Simulation summary

PET-MAD-S 1.6 (machine-learned potential) run on CdAg2CsF5 (space group Immm, orthorhombic) (remark: without LO-TO splitting) finished: highest zone-center phonon frequency = 460 cm⁻¹